BONH2 [P21] by HSE06+D3 -> calculated band gap 6.18 eV